Computed values

At the r²SCAN level, grain-boundary N in fcc Ag, S11 (113)[1-10] symmetric tilt boundary (1 solute atom per 0.70 nm²) (remark: not checked against measurements) shows an E_seg^FS (interstitial site in bulk Ag → most stable site on either fracture surface, negative = bound) of -0.50 eV.